Simulation summary

| crystal | symmetry | method | mean distance from Nb to its 3 nearest neighbours [Å] | mean distance from Ta to its 3 nearest neighbours [Å] |
|---|---|---|---|---|
| Ta7NbC2N2 | Pm | DFT-r2SCAN | 2.199 | 2.176 |